Computed values

r²SCAN+SOC predicts that Sb substituting for Si (site 1 of 2) in CaLaAgSi3 in Fmmm (1 in 12) has a density of states within about 0.4 eV of the Fermi level of 0.358 states/eV per atom.